DFT results

| Compound | Space group | System | Functional | Remark | Result |
|---|---|---|---|---|---|
| Rh₆FeCuGa₈ | I4/mmm | - | MACE-MPA-0 (machine-learned potential) | - | E_form -0.53 eV atom⁻¹ |
| Sc4Ag2NiAl | R-3m | - | AM05 | - | density of states within about 0.2 eV of the Fermi energy 0.808 states/eV per atom |
| PbSn5Se6 | C2/m | - | optB88-vdW | doubtful: it includes the strain energy of another functional's geometry | E_form -0.51 eV atom⁻¹ |
| Mg₂Be₄Se₃Te₃ | P3m1 | at the lattice parameters of Cd₂Be₄Se₃Te₃ | SG4 | - | directionally averaged hole effective mass (harmonic mean) 0.432 m0 |
| MgLaZn₂In | C2 | - | r²SCAN | - | density of states within about 0.4 eV of the Fermi energy 0.502 states/eV per atom |
| LuSiNO₂ | Imma | at the lattice parameters of LuTiNO₂ | GGA-PBEsol | - | electron band mass 0.61 m0 |
| Y₃Hg₂Al₇ | R3̄m | - | GGA-PBEsol | - | average volume per atom 19.8 A^3/atom |
| SbNO2F6 | Cmmm | at 8 GPa | HSE06+D3 | - | average volume per atom 11.2 A^3/atom |
| Ca₂Ag₈BiSb | P4̄m2 | [100], [001] shear strain component = +6.75% | r2SCAN+SOC | - | density of states within about 0.4 eV of the Fermi energy 0.329 states/eV per atom |
| Ni2Au4Cu3Sn3 | P3m1 | - | LAK | doubtful: it includes the strain energy of another functional's geometry | E_form 0.15 eV atom⁻¹ |
| C18H14O2Se2 | P-1 | +1.5% biaxial strain in the (001) plane | r2SCAN50 | - | calculated band gap E_g 3.76 eV |
| C₂₃H₁₁F₅O₂S₂ | P1̄ | under an applied pressure of 1.5 GPa | r2SCAN+D3(BJ) | doubtful: the cell isn't fully relaxed; without LO-TO splitting | top zone-centre optical mode 3286 1/cm |
| C₁₂H₁₂N₂Te₂ | P1̄ | uniaxial strain ε = -1.5% along [001] | r2SCAN+rVV10 | - | calculated minimum direct energy gap 1.561 eV |
| NbZn2Al | P4/mmm | - | PET-MAD-S 1.6 (machine-learned potential) | - | lowest zone-center optical phonon frequency (negative if imaginary) 165.6 1/cm |
| Sc2MnAgC | P4/mmm | - | PET-OMat-S (machine-learned potential) | not the ground state; without LO-TO splitting | top zone-centre optical mode 700 1/cm |
| PbMnWO₆ | P312 | at the lattice parameters of BaMnWO₆ | r²SCAN | - | C44 21.41 GPa; largest local spin magnetic moment μ_spin 2.854 Bohr magnetons; Poisson's ratio (Voigt–Reuss–Hill average) 0.297; polycrystalline longitudinal elastic wave velocity v_l 4.296 km s⁻¹; polycrystalline transverse sound velocity 2.309 km s⁻¹; Debye temperature Θ_D from the average sound velocity 315.0 K |
| Co3AgRu3 | I4mm | - | PET-OMat-S (machine-learned potential) | - | average volume per atom 13.2 A^3/atom |
| cadmium orthogermanate (Cd₂GeO₄) | Pbam | - | optPBE-vdW | - | calculated minimum direct energy gap 0.500 eV |
| Au₂Cu₃NiBi₂ | Amm2 | - | LDA | doubtful: it includes the strain energy of another functional's geometry | E_form 0.13 eV atom⁻¹ |
| Sr4Mg4SnSb3 | Pm | - | PET-OMAD-S (machine-learned potential) | without LO-TO splitting | top zone-centre optical mode 224 1/cm |
| SiCl2F3I | Cmce | at 0.5 GPa | r2SCAN+D3(BJ) | - | calculated minimum direct energy gap 2.764 eV |
| CmO₂ | Fm3̄m | -1.5% equibiaxial strain in (111), other strain components zero | GGA-PBEsol | - | mean nearest-neighbour distance 2.288 angstrom; shortest bond length from curium to its first coordination sphere 2.288 angstrom; maximum first-shell bond distance around curium 2.313 angstrom |
| Hf₂NiCu₃AlGa | P3m1 | under an applied pressure of 5 GPa | r²SCAN | - | density of states within about 0.4 eV of the Fermi energy 0.386 states/eV per atom |
| Pt3Ni3GeSi5 | P4mm | - | HSE | - | E_form -0.52 eV atom⁻¹ |